Calculated properties

The initial uptake of tetrakis(tert-butoxo)hafnium after the inhibitor 3-hexyne (100 Pa; a layer with a one-molecule gap in each cell wherever it stays) on bare Cu(111) as against amorphous HfO2 with 6.7 × 10¹⁴ OH/cm² (precursor at 10 Pa) was studied in transition-state theory on r²SCAN+rVV10 (no better than guessing on published processes) (remark: this method missed its lab check on sticking probabilities; first steps on ideal surfaces, not a film's selectivity; one patch of a glass that a learned potential made; this approach missed its lab check on selectivity; uptake on Cu(111) is rough), where its log10 of the ratio of the uptake rate on Cu(111) to that on HfO2 at 250 °C equals -15.2 and its log10 of the ratio of the uptake rate on Cu(111) to that on HfO2 at 350 °C equals -14.2.